{"compound": "adsorbate-free W(110) against non-crystalline Si₃N₄ with 4.3 NH₂ and 4.3 NH per square nanometre", "system": "initial uptake of tetrakis(dimethylamido)hafnium after the inhibitor (diethylamino)trimethylsilane (100 Pa; a layer with a one-molecule gap in each cell wherever it stays), precursor partial pressure 10 Pa", "method": "transition-state theory on rev-vdW-DF2//r²SCAN+rVV10 (no better than guessing on published processes)", "remark": "this method missed its lab check on sticking probabilities; first steps on ideal surfaces, not a film's selectivity; one patch of a glass that a learned potential made; the slab has a lower form; this approach missed its lab check on selectivity; uptake on W(110) may be too high", "log10[uptake rate on W(110) / uptake rate on Si₃N₄] at 150 °C": 3.5, "log10[uptake rate on W(110) / uptake rate on Si₃N₄] at 250 °C": 4.8, "log10[uptake rate on W(110) / uptake rate on Si₃N₄] at 350 °C": 5.0}